Computed values

zinc-blende GeSi (F-43m), Cu on Ge's site; r2SCAN with HSE06 band edges (remark: further charges may be stable); 0–0 transition energy for hole capture starting from charge state -2: 0.83 eV; Franck–Condon relaxation energy on hole trapping by the -2 charge state: 0.08 eV; peak emission energy Eem for hole capture at charge -2 (if radiative): 0.75 eV; luminescence band width at 300 K for capture of a hole by the defect with charge -2: 0.15 eV
GdBe13 (Fm-3c, no. 226), (100) facet, top layer a half layer of Gd, then 2 Be; DFT-r2SCAN; outward relaxation of surface Gd atoms relative to the slab center: -0.05 Å
CdZnTe2 (P3m1, no. 156), tellurium antisite on the zinc site, in the growth that favours it most; r2SCAN+rVV10 with HSE06 band edges (remark: further charges may be stable); formation energy for EF in the middle of the band gap: 1.30 eV
BPS4 (boron thiophosphate) (I222, no. 23), arsenic on the sulfur site, in the growth that favours it most; r2SCAN+rVV10 with HSE06 band edges; formation energy for EF in the middle of the band gap: 2.14 eV